Calculated properties

- Mn2IrAu (space group P4/mmm), (110) surface, 5.9 Å film: PBE (remark: not the ground state) density of states within about 0.2 eV of the Fermi energy 0.938 states/eV per atom, spin polarization near the Fermi level 12.90 %, largest atomic spin magnetic moment 4.216 μB
- Ta2Co (space group I4/mcm), (101) surface, 7.7 Å film: PBE specific surface energy 2.77 J/m2
- Ba3SrNb2O9 (space group P-3m1), K substituting for Ba (12-fold site), 1 in 6: HSE06 calculated max. energy gap near E_F 3.712 eV, calculated energy separation between the highest filled and lowest empty states 0.000 eV
- SrTiTe3 (space group P6_3/mmc, hexagonal): LDA calculated electronic band gap 0.00 eV
- ordered SnS0.25Se0.5Te0.25 (space group Pm, monoclinic): rev-vdW-DF2 average interlayer distance d 11.67 Å
- MgZnSn2O6 (space group R3), neutral Zn vacancy, 40-atom cell: PBE calculated max. energy gap near E_F 1.979 eV, calculated energy separation between the highest filled and lowest empty states 0.000 eV
- ZrTi2O(100) slab (space group Cmmm, orthorhombic), film thickness 7.0 Å: r2SCAN E_vac − E_F 3.92 eV
- BaCaSb4 (space group Pm), Bi substituting for Sb (site 4 of 4), 1 in 16: PBE a-axis length 4.847 Å, b 4.423 Å, c lattice constant 9.430 Å, ⟨d_NN⟩ (dopant site, 2-fold coordination) 3.063 Å, lattice volume change on a per-atom basis 0.578 %
- chalcopyrite CuGaSe2(110) slab, film thickness 9.9 Å: HSE06 E_vac − E_CBM 3.82 eV [observed: CuGaSe2 (I-42d): electron affinity 4 eV]
- AgCuAl3(11-20) slab (space group P3m1, trigonal), film thickness 6.3 Å: PBEsol E_vac − E_F 4.55 eV
- ordered Ge0.5Si0.5O2(100) slab (space group Cmmm, orthorhombic), film thickness 12.3 Å: PBE0@PBE calculated E_g (direct) 5.695 eV
- SrBiO2Br (space group Cmcm, orthorhombic): r2SCAN (remark: doubtful: it includes the strain energy of another functional's geometry) ΔH_f -2.17 eV per atom
- Zn3S2Se (space group P3m1, trigonal): PBEsol a-axis length 3.851 Å, c lattice constant 9.438 Å
- D024 HfPd3 (space group P63/mmc), neutral Pd-on-Hf antisite (site 2 of 2), 32-atom cell, Hf-rich: MACE-MPA-0 (machine-learned potential) defect formation enthalpy ΔH_f 4.27 eV
- trigonal Cs3Bi2Br9: PBEsol ΔH_f -1.39 eV per atom
- C15 ScNi2, Ti-on-Sc substitution, 1 in every 8 substituted: revTPSS density of states within about 0.4 eV of the Fermi energy 0.848 states/eV per atom